Simulation summary

r2SCAN+rVV10 predicts that Hf(NMe2)4 adsorbed on bare bixbyite In2O3(111) (coverage 0.56 per nm², intact) has a shortest bond length between an N atom of the adsorbate and an In atom of the surface of 2.30 angstrom, a shortest bond length between an Hf atom of the adsorbate and an O atom of the surface of 2.19 angstrom, a largest Δd(Hf-N) on adsorption of 0.182 angstrom, a largest Δd(C-N) on adsorption of 0.026 angstrom and a largest Δd(C-H) on adsorption of -0.013 angstrom.